Task: estimate the r2SCAN meta-GGA result for TaVCS2 (Pnma) (remark: the magnetic order is undecided).
Answer: net moment 0.0 μB per atom

Task: estimate the r2SCAN meta-GGA result for BaMgSnWO6 (R3m).
Answer: density 6.92 g/cm³, energy above competing phases 91 meV/atom and cohesive energy 5.72 eV/atom

Q: What does HSE06 hybrid DFT give for Sr3CaCo4N4 (Pmmm)?
A: The calculated band gap is 0.8 eV.

Task: estimate the Slack's formula on r2SCAN's elastic constants result for CsRb5BaSi8O20 (Pm).
Answer: lattice thermal conductivity at 300 K by Slack's formula 0.9 W/(m K)

Task: estimate the r2SCAN meta-GGA result for titanium nitride (P63/mmc).
Answer: density 5.35 g/cm³, energy above competing phases 70 meV/atom, cohesive energy 6.60 eV/atom and states at Fermi level 0.38 per eV per atom
Measurements on TiN (Fm-3m) find a cohesive energy of 305 kcal/mol, or 6.61 eV per atom. Measurements on TiN (face-centred cubic, Fm-3m) find a density of 5.43 g/cm³.

Q: What does r2SCAN meta-GGA give for MnGa2Ge (P42/mnm)?
A: The largest atomic moment is 1.21 μB, the magnetisation is 0.00 T and the lead of parallel spins over the best other order is -18 meV per magnetic atom.

Task: estimate the r2SCAN+rVV10 result for Sn3GeSe8 (P-3m1).
Answer: net moment 0.0 μB per atom

Task: estimate the GGA-PBEsol result for FeNi6Cu (Fm-3m).
Answer: phonon-limited resistivity at 300 K along the best direction 2.20 μΩ cm, mean spin polarisation of a current that phonons alone scatter 88 %, size of the mean spin polarisation of a current that phonons alone scatter 88 % and largest spin polarisation along any direction of a current that phonons alone scatter 88 %

Task: estimate the r2SCAN+rVV10 result for CoAl2Ta3O6F12 (P-3) (no spin).
Answer: energy of formation -3.3 eV per atom

Task: estimate the Boltzmann equation in r2SCAN+rVV10 result for arsenic dioxide (Pnma).
Answer: share of the lattice thermal conductivity that is tunnelling between modes at 300 K by the Boltzmann equation in r2SCAN 10.86 %, ratio of the best direction's lattice thermal conductivity to the worst's at 300 K by the Boltzmann equation in r2SCAN 2.25, lattice thermal conductivity in its worst direction at 300 K by the Boltzmann equation in r2SCAN 1.83 W/(m K), mean width of the phonons, as a share of their frequency, at 300 K by the Boltzmann equation in r2SCAN 2.47 % and mean lattice thermal conductivity in r2SCAN with dispersion forces at 300 K 2.64 W/(m K)

Task: estimate the r2SCAN meta-GGA result for ZnAl (P63/mmc).
Answer: volume 15 Å³ per atom

Task: estimate the Boltzmann equation in PET-MAD, on a structure that the potential relaxed and DFT didn't result for CdInPTe (R3m) (temperature: 300).
Answer: mean lattice thermal conductivity at 300 K by the Boltzmann equation in a learned potential 8.22 W/(m K), lattice thermal conductivity in its best direction at 300 K by the Boltzmann equation in a learned potential 8.89 W/(m K), lattice thermal conductivity in its worst direction at 300 K by the Boltzmann equation in a learned potential 6.87 W/(m K), ratio of the best direction's lattice thermal conductivity to the worst's at 300 K by the Boltzmann equation in a learned potential 1.29, mean lattice thermal conductivity with one isotope of each element at 300 K by the Boltzmann equation in a learned potential 8.37 W/(m K) and mean width of the phonons, as a share of their frequency, at 300 K by the Boltzmann equation in a learned potential 1.08 %

Q: What does HSE06 hybrid DFT give for GaAl3Sb4 (I-42m)?
A: The calculated band gap is 1.5 eV.

Task: estimate the r2SCAN meta-GGA result for La4NdRu4As2P2O6 (I4/mmm).
Answer: energy above competing phases 46 meV/atom and states at Fermi level 0.26 per eV per atom

Task: estimate the r2SCAN meta-GGA result for Mg2TiO3 (P-1).
Answer: largest atomic moment 0.30 μB, magnetisation 0.00 T and lead of parallel spins over the best other order -1 meV per magnetic atom

Task: estimate the r2SCAN+rVV10 result for SrPbTi2O6 (I4mm).
Answer: net moment 0.0 μB per atom